PBEsol on r2SCAN geometries predicts that Ge on the C site (Ge_{C}) in hexagonal tungsten carbide in P-6m2 (chemical-potential range limited by precipitation of the pure elements or by vacancies forming spontaneously, without other compounds as competing phases) (remark: not checked against measurements) has a solution energy (W-rich, Ge from bulk Ge) of 4.12 eV and a solution energy (C-rich, Ge from bulk Ge) of 4.61 eV.